Computed values

| Crystal | Symmetry | Case | measured | Theory | Result |
|---|---|---|---|---|---|
| MnWO4 | P2/c | on the r2SCAN+U structure | refractive index = 2.22 (huebnerite, at 589 nm), size of the birefringence = 0.13 (hübnerite, single crystal, at 589 nm) | r²SCAN+U with independent particles and HSE06's gap, at 589 nm | refractive index 2.35; birefringence 0.208 |
| cubic RbBH4 | F-43m, #216 | - | RbBH4 (Fm-3m): bulk modulus = 14.5 GPa | B3LYP | bulk modulus 12 GPa |